Simulation summary

PBEsol on HSE06 geometries gives a missing N atom paired with a Ge-on-Ga substitution in gallium(III) nitride (charge +1, spin 1/2, about C3v symmetry, nucleus: Ga with 4 N at 1.94 to 1.97 Å, 3.18 Å from the atom with the most spin, mean of 6 alike) a quadrupole coupling eQVzz/h of ⁶⁹Ga of 7.85 MHz and a net spin on the atom (in its Voronoi cell) of 0.001 electrons.
harmonic transition-state theory on RPBE//rev-vdW-DF2 predicts that Al(CH$_3$)$_2$Cl* → Al(CH$_3$)Cl* + CH$_3$* on iPr-amd-precovered (1.2 nm⁻²) Al/Ni-terminated NiAl(110) (1.64 nm² cell, iPr-amd: N,N'-diisopropylacetamidinate) (remark: the barrier may be too high, as the path starts above the reactants' lowest state; the saddle has no imaginary mode on a rigid slab; may be too fast, as any rise to the separated fragments isn't counted; the reactant is unbound in this method, so this means little) has a log10 of the forward rate constant in s⁻¹ (200 °C) of 7.8, a log10 of the forward rate constant in s⁻¹ (300 °C) of 8.6 and a log10 of the forward rate constant in s⁻¹ (400 °C) of 9.2.
HSE06 ΔSCF on r²SCAN+rVV10 geometries gives a surface Hf atom (bonded to 4 F and 4 O; 2.2 Å below the adsorbate-free surface's top heavy atom) beside intact adsorbed ClF3 on fluorinated monoclinic HfO2(-111), with 18.3 F per nm² (coverage 0.76 per nm²) (remark: its lab check passed, but had no case like this; the surface is metastable, as it has a lower form; partly dissociated, with a bond stretched by over 18%; its calibration, in a metal, may not carry over; a bond of the surface opens; less sure for a transition metal in a compound) a core-level Hf 4f7/2 binding energy (from the vacuum level of the adsorbate-free surface, calibrated to one measured line) of 24.89 eV.
HSE06 on r²SCAN geometries predicts that Re substituting for Si at the Lomer dislocation in cubic silicon in Fd-3m, cubic (Burgers vector 1/2⟨110⟩, line along ⟨110⟩, glide plane (001), core structure: 5/7 ring, one defect per 15.4 Å of line) (remark: not checked against measurements; the crystal between the cell's cores is strongly sheared) has a most stable charge state (at the core, Fermi level at mid-gap) of -1 e, a most stable charge state (in the bulk, Fermi level at mid-gap) of -1 e, a transition level above the bulk valence band (0/-1, at the core) of 0.44 eV and a transition level above the bulk valence band (0/-1, in the bulk) of 0.48 eV.